First-principles data

| Formula | Case | Theory | Remark | Result |
|---|---|---|---|---|
| TiSi(210) slab (bulk axes b < c < a) with a layer of O adatoms on its Si-terminated surface | simulation cell of 0.97 nm² in the surface plane | RPBE//rev-vdW-DF2 | not checked against measurements; the surface itself rearranges | integral formation energy per adsorbate at 10.3 nm⁻², referred to gaseous O2 -3.33 eV; integral formation energy per adsorbate at 12.3 nm⁻², referred to gaseous O2 -3.26 eV; integral formation energy per adsorbate at 14.4 nm⁻², referred to gaseous O2 -3.23 eV |
| clean TiSi2(001) with the C54 structure | reaction HfCp(NMe2)3 → Hf(NMe2)3* + C5H5* (HfCp(NMe2)3 = (cyclopentadienyl)tris(dimethylamido)hafnium), lateral cell area: 1.57 nm² | optB88-vdW//r2SCAN+rVV10 | r2SCAN+rVV10 missed its lab check on barriers; a higher saddle may lie on the way; the slab has a lower form | transition-state level, with the zero of energy at the separated reactants -1.76 eV |